First-principles data

compound	space group	case	method	remark	result
amorphous In-Ga-Zn oxide (In:Ga:Zn = 1:2:1)	-	O atom (bonded to 1 In and 2 Ga; 3.39 Å from the defect) at interstitial H (charge -1; as a hydroxyl; nearest metals Zn at 2.5 Å, Zn at 2.5 Å, Ga at 2.6 Å, Ga at 2.6 Å and Ga at 2.9 Å)	HSE06 on r2SCAN geometries	such values missed their lab check; a learned potential made the glass; metals trap two of the electrons, and in HSE06 such forms are almost never as stable as charge +1; includes a lasting rearrangement of the glass	C_Q(¹⁷O) 5.09 MHz
CuAu-type In$_{0.5}$Ga$_{0.5}$As	-	vacancy–sulfur defect pair (Vac$_{In}$–S$_{As}$), ordered alloy, lowest-energy configuration for each charge state	DFT-r2SCAN	not checked against measurements	charge-state -1 relaxation volume, Fermi level pinned to the valence band edge -28.4 Å3; Ω$_{rel}$ for q = -1 with E$_{F}$ at the conduction-band minimum -43.8 Å3; sensitivity of the defect formation energy to biaxial tensile strain in the (001) plane, charge state -1, electron chemical potential at the VBM 223 meV/%; lower limit over orientations of the formation energy vs. tensile strain slope, [100] uniaxial stress in the tetragonal setting, charge -1, Fermi energy at the valence band edge 67 meV/%; max. dE_f/dε over orientations (uniaxial stress ∥ [100], tetragonal cell, tensile ε > 0, q = -1, E$_{F}$ = E$_{VBM}$) 152 meV/%
interstitial O near the interface of amorphous ZrO2 on amorphous Al2O3	-	0.9 Å into the amorphous Al2O3 from interface 1, bonded to 2 Al + 1 Zr at charge +2, bonded to 3 Al at charge -2	DFT-HSE06	one site in one model; the defect moves or rebonds away from this site; this method missed its lab check	ε(+2/0) − E$_{VBM}$, a-ZrO$_{2}$ 1.22 eV; E$_{CBM}$(a-ZrO$_{2}$) − ε(+2/0) 3.84 eV; ε(+2/0) − E$_{VBM}$, a-Al$_{2}$O$_{3}$ 1.24 eV; E$_{CBM}$(a-Al$_{2}$O$_{3}$) − ε(+2/0) 4.19 eV
second transition state in the aqueous cleavage of the Si-C bond of SiF3-CH=CH2 (a cluster model of a low-k film, as made or after a plasma) by water	-	3 further explicit waters, in pure water, associative path; at this point: H transfer	ωB97M-V/SMD//B3LYP-D4	-	Si-C Wiberg bond order (bond to the leaving group) 0.76; IAO atomic charge at the Si centre 1.91 e; leaving-carbon IAO charge -0.62 e
chlorine diffusing through bulk rhodium	-	-	DFT-PBEsol	the same calculation in r2SCAN missed its lab check	overall diffusion activation energy (migration plus any defect formation) 3.18 eV
uncoated rutile-phase SnO$_{2}$(110)	-	ordered monolayer of the thiol C12H23F3S (R-SH → RS* + H*, R = 12,12,12-trifluorododecyl, H* on a surface anion), molecules packed at 2.33 per nm², 1 to a cell	optB88-vdW on rev-vdW-DF2 geometries	not checked against measurements; sensitive to the slab's thickness	per-molecule reaction energy ΔE$_{r}$ (from the uncoated surface and gaseous reactant, ΔE$_{r}$ < 0 favorable) -3.37 eV
oxygen interstitial (O_i) in low-density amorphous InGaZnO$_{4}$, density 5.53 g/cc	-	site hosting a peroxide anion at net defect charge 0, cation–O distances 1.87 Å (Ga) and 1.95 Å (Zn) for one atom, 1.96 and 2.19 Å (both Zn) for the other, electron chemical potential at the CBM, ½O$_{2}$ reference state	HSE06 (relaxed in HSE06)	a learned potential made the glass; not checked against measurements, and a related check on crystals missed; one site in one model; the glass itself moved as HSE06 relaxed it	charged-state formation energy (q = -1) -0.52 eV; charged-state formation energy (q = -2) -2.04 eV
α-cristobalite SiO2(101) with 4.9 single silanols per nm²	-	reaction O-SiH3* + H2Se → O-SiH2(SeH)* + H2 (co-reactant's ligand exchange; following O-H* + SiH3(NiPr2) → O-SiH3* + HNiPr2; the grafted Si is bonded to one O of the surface), 1.63 nm² cell	r2SCAN+rVV10	this method missed its lab check on barriers	ΔE‡ relative to the adsorbed reactants 1.61 eV; energy of the activated complex with the isolated reactants taken as zero 1.21 eV; reverse energy barrier from the product state before desorption 2.02 eV
a-InGaZnO (In:Ga:Zn = 5:1:3)	-	In atom (bonded to 6 O; 2.06 Å from the defect) at an O vacancy (charge +2; the missing O was bonded to 2 In and 2 Zn; nearest metals In at 2.1 Å, Zn at 2.2 Å, In at 2.6 Å, Zn at 2.8 Å and In at 3.4 Å)	DFT-r2SCAN	such values missed their lab check, which had only other elements; a learned potential made the glass	nuclear quadrupole interaction constant C_Q(¹¹⁵In) -81 MHz; quadrupolar asymmetry parameter η$_{Q}$ 0.73
gas-phase dissociative electron attachment e⁻ + InCl3(OMe2) → InCl2(OMe2)⁻ + Cl	-	-	CCSD(T)//ωB97X-D3(BJ)	not checked against measurements	thermochemical onset at 0 K 1.13 eV
N on O's site near the interface of amorphous Al2O3 on amorphous InGaZnO4	-	6.6 Å into the amorphous InGaZnO4 from interface 2	DFT-r2SCAN	one site in one model; shallow levels aren't counted; includes a wider rearrangement of the stack; a more oxidized form may be more stable	equilibrium trap charge state with E$_{F}$ at E$_{v}$ of a-InGaZnO$_{4}$ 5 e; charge state of lowest formation energy at the conduction band minimum of amorphous InGaZnO$_{4}$ -1 e
a-InGaZnO (In:Ga:Zn = 2:1:1)	-	O atom (bonded to 3 In and 1 Ga; 3.07 Å from the defect) at an O vacancy holding one H (charge +1; as H on metal; the missing O was bonded to 3 In; nearest metals In at 1.9 Å, In at 2.1 Å, In at 2.3 Å, In at 3.1 Å and Ga at 3.3 Å)	DFT-r2SCAN	not checked against measurements; a learned potential made the glass; without the cell's charged background, about 0.2 eV higher per unit of positive charge; with the core hole its sign may differ	initial-state O 1s binding energy relative to the average for oxygen in the defect-free film 0.23 eV; change in the atom's initial-state O 1s binding energy on introducing the defect 0.03 eV
an extra Ir atom in amorphous La2O3	-	charge 0, mean over cells' lowest sites	PBEsol on r2SCAN geometries	not checked against measurements; a learned potential made the glass; charge or spin leaves the guest in some cells; the glass settled further in some cells	insertion energy relative to bulk Ir 2.30 eV; formation energy with μ_Ir set to the energy of an isolated Ir atom -6.07 eV
interfacial In dangling bond backed by two P and one O, with Cl added, in Al$_{2}$O$_{3}$ on In-terminated InP(001)	-	in the InP layer, 0.3 Å from its lower cation-terminated (001) boundary with Al$_{2}$O$_{3}$ (interface 2)	HISS	one site in one model; shallow levels aren't counted; a lower structure may be missing; the passivant also bonds to other atoms	lowest-energy charge state over the entire InP bandgap 0.00 e
ordered Hf$_{0.5}$Zr$_{0.5}$O$_{2}$	Pc	gallium–fluorine defect pair (Ga$_{Hf}$–F$_{O}$), polar orthorhombic phase, Hf and Zr in alternate (001) planes, charge -1, spin 1/2, on the O site with 2 Hf and 1 Zr at a mean 2.11 Å, about C1 symmetry, nucleus: O with 1 Ga at 2.00 Å and 2 Zr at 2.01 to 2.12 Å, 2.0 Å from the atom with the most spin	DFT-HSE06	this charge is never the stable one	isotropic hyperfine parameter a for ¹⁷O -53.4 MHz; ¹⁷O anisotropic HFCC A$_{aniso}$ (A∥ = A$_{iso}$ + 2A_aniso) -6.03 MHz; C$_{Q}$(¹⁷O) -2.38 MHz; electric field gradient asymmetry parameter 0.61; net spin within the atom's Voronoi cell 0.045 electrons; PAW-sphere s spin population of the atom 0.006 electrons
bare RuAl(110)	-	ordered monolayer of the phosphonic acid C11H25O3P (R-PO(OH)2 → RPO3H* + ½ H2, R = undecyl), 3.99 molecules per nm², 1 per cell	optB88-vdW on rev-vdW-DF2 geometries	not checked against measurements; r2SCAN+rVV10's magnetism here may be an artefact	per-molecule reaction energy ΔE$_{r}$ (from the uncoated surface and gaseous reactant, ΔE$_{r}$ < 0 favorable) -3.25 eV
cubic ZnS	-	hydrogen–vacancy defect pair (H$_{i}$–Vac$_{S}$), charge +1, C2v symmetry, atom: the defect's H, with 2 Zn as neighbours	DFT-r2SCAN	-	Zn–H–Zn bond angle 135 degrees
alpha-quartz GeO$_{2}$	P3$_{1}$21	sulfur substitutional on oxygen (S$_{O}$), spin state with total moment 1 μB for defect charge +1 and 0 μB for defect charge 0	DFT-HSE06	the same atoms are lower as another defect	ε(0/+) − E$_{v}$ 1.57 eV; donor ionization energy (0/+) 4.01 eV
bare Ag(111)	-	reaction W(CO)6 → W(CO)5* + CO* (dissociative adsorption), 1.15 nm² cell	rev-vdW-DF2//r2SCAN+rVV10	r2SCAN+rVV10 missed its lab check on barriers	activation energy with respect to the adsorbed reactant 1.04 eV; ΔE‡ measured from the infinitely separated reactants 0.77 eV; E$_{a}$,rev 0.87 eV; max(E$_{j}$ − E$_{i}$) over all states i and later states j of the reaction path 1.04 eV
amorphous In-Ga-Zn oxide (In:Ga:Zn = 1:3:2)	-	O atom (bonded to 2 In and 1 Ga; 3.24 Å from the defect) at interstitial H (charge -1; as a hydroxyl; nearest metals Zn at 2.7 Å, Ga at 2.7 Å, Ga at 2.9 Å, In at 2.9 Å and Ga at 3.2 Å)	DFT-r2SCAN	such values missed their lab check; a learned potential made the glass; metals trap two of the electrons, and in HSE06 such forms are almost never as stable as charge +1	C_Q(¹⁷O) 5.58 MHz; quadrupolar asymmetry parameter η$_{Q}$ 0.29
aqueous oxidation of the Ge-Si bond of Ge(OH)2-Si on an edge of a ten-atom cage cut from silicon and capped with H, as on a (100) face, with Si elsewhere (a cluster model of SiGe) by H2O2	-	microsolvated by 3 additional H2O, c(etchant) = 1 mol/L, oxidation in multiple steps	LC-ωPBE-D3(BJ)/SMD//B3LYP-D4	this method missed its lab check	Gibbs free energy of the reactant complex relative to the separated reactants at 25 °C 15.9 kJ mol⁻¹; G$_{rel}$ of the 1st TS (Si–O formation with 2-fold H transfer, 25 °C, separated reactants as reference) 89.5 kJ mol⁻¹; G$_{rel}$ of the first intermediate (uncleaved bond) at 25 °C, referenced to the free reactants 74.7 kJ mol⁻¹; free energy of INT2 (bond broken, no replacement group bound) with respect to the isolated reactants at 25 °C 68.4 kJ mol⁻¹; Gibbs energy of the third transition state relative to the separated reactants (Ge-O forms, O-O breaks and 2 H transfers, 25 °C) 118.9 kJ/mol; ΔG of the product complex vs. separated reactants (25 °C) -414.5 kJ mol⁻¹
amorphous HfO$_{2}$ with 6.7 F atoms/nm²	-	surface Hf atom (bonded to 6 O, and to F of the adsorbate; 3.7 Å below the adsorbate-free surface's top heavy atom) beside intact adsorbed SiF4, adsorbate coverage of 0.84 per nm²	PBEsol ΔSCF on r2SCAN+rVV10 geometries	its lab check passed, but had no case like this; one small patch, and a learned potential made the glass; the surface is metastable, as it has a lower form; a bond of the surface opens; less sure for a transition metal in a compound	ΔE$_{B}$(Hf 4f7/2) relative to the substrate line 0.37 eV
non-crystalline Ga-Zn oxide of metal composition Ga:Zn = 2:1	-	O atom (bonded to 1 Ga and 2 Zn; 3.91 Å from the defect) at interstitial H (charge +1; as a hydroxyl; nearest metals Ga at 2.3 Å, Ga at 2.6 Å, Ga at 2.7 Å, Ga at 3.1 Å and Ga at 3.3 Å)	HSE06 on r2SCAN geometries	such values missed their lab check; a learned potential made the glass; includes a lasting rearrangement of the glass	C_Q(¹⁷O) 3.89 MHz
wurtzite GaN	P63mc	Sn on Ga's site next to interstitial F, charge +1, spin 1/2, about C1 symmetry, nucleus: Sn with 4 N at 2.05 to 2.07 Å and 1 F at 2.23 Å, part of the defect, 4.08 Å from the atom with the most spin	PBEsol on HSE06 geometries	-	net spin within the atom's Voronoi cell 0.001 electrons
Ta	Im$\bar{3}$m	kink in the [001]-oriented step on the (110) surface, kinked (14 7 $\bar{1}$) surface without reconstruction, kink separation 11.5 Å, terraces of width 7.0 Å, 12-coordinate tantalum atom counting bonds up to 3.41 Å	DFT-PBEsol	-	z − z$_{bulk}$ (z along the outward normal of the vicinal surface) 0.05 angstrom; average bond length change relative to bulk -0.3 %; mean energy of the filled d states (E$_{F}$ set to zero) -1.71 eV
interstitial Rh atom in a-SiOₓ (x = 1.5)	-	charge state q = +2, electron chemical potential at midgap, average over the cells' most stable sites	r2SCAN+rVV10 on r2SCAN geometries	not checked against measurements; the glass is a bond-switching model; the glass settled further in some cells; charge or spin leaves the guest in some cells	insertion energy relative to bulk Rh 3.88 eV; formation energy with μ_Rh set to the energy of an isolated Rh atom -1.91 eV
Sn-doped GaAs (F-43m, 6.25% of As sites substituted, 1.4×10²¹ cm⁻³)	-	periodic dopants in charge state q = 0, undoped lattice parameters from r2SCAN, w/o SOC	DFT-r2SCAN	not checked against measurements	rigid-band Fermi energy measured downward from the valence band edge of the dopant-free host at matched hole density 0.348 eV; Fermi-level density of states N(E$_{F}$) for the same number of holes in rigid host bands 6.4e+21 per eV per cm³
NH/TiN(111) (1 ML, bulk-continuation N sites)	-	O atom (bonded to C and Hf; accepting an H bond from N; one of 4 alike) of intact adsorbed Hf(OMe)4, adsorbate coverage of 1.08 per nm²	r2SCAN ΔSCF on r2SCAN+rVV10 geometries	its lab check passed, but had no case like this; an idealized termination; the hole is probably overscreened in this small cell	O 1s binding energy (referenced to the Fermi level, calibrated to one measured line) 530.67 eV
interstitial-type H defect near the boundary of non-crystalline Al$_{2}$O$_{3}$ on non-crystalline SiO$_{2}$	-	distance to interface 2 = 4.3 Å, in a-SiO$_{2}$, CN(O) = 1 at q = +1, CN(Si) = 1 at q = -1	DFT-HSE06	one site in one model; a metastable level; its rebonding leaves an atom further out short of a bond; the H stays a proton, with its electrons on the stack's own atoms; this method missed its lab check; includes rebonding	ε$_{vert}$(-1→0) − E$_{VBM}$(a-Al$_{2}$O$_{3}$) 0.81 eV; reorganization energy in the final charge state, q = -1 → 0 2.73 eV; configuration-coordinate difference ΔQ between the 0 and -1 charge states 9.2 amu^½ Å
gaseous TiPh(OMe)3	-	name: trimethoxo(phenyl)titanium	B2GP-PLYP-D3(BJ)//ωB97X-D3(BJ)	not checked against measurements	vertical ionization energy 8.53 eV; first adiabatic ionization energy 7.75 eV; adiabatic electron affinity E$_{ea}$ 0.42 eV; E(neutral) − E(anion) at the anion's equilibrium geometry 1.09 eV
gas-phase oxidative-addition TS for Rh(CH$_{2}$CHCH$_{2}$)(CO)$_{2}$ + SiHCl$_{3}$ → RhH(CH$_{2}$CHCH$_{2}$)(SiCl$_{3}$)(CO)$_{2}$	-	reaction path with 2S+1 = 1	ωB97X-D3(BJ)	-	length of the Si-H bond being cleaved 1.50 angstrom; breaking-bond Si-H MBO 0.78; distance between the Rh and Si atoms of the bond being made 2.84 angstrom; Mayer bond index for the forming Rh-Si bond 0.24; distance between the Rh and H atoms of the bond being made 1.89 angstrom; Mayer bond index for the forming Rh-H bond 0.18
lone Sb adatom at a square-microfaceted A step on Ni(111)	-	-	r2SCAN+rVV10	-	energy change on moving from the terrace to the foot of the step -0.933 eV